Computed values

When La2H2Te2SeS (Pm) is calculated with MACE-MPA-0 (machine-learned potential), the formation energy per atom is -1.11 eV per atom.
We ran DFT (PBEsol) on SnZnS2 (#164) and found that its atomic volume is 19.7 Å³ per atom.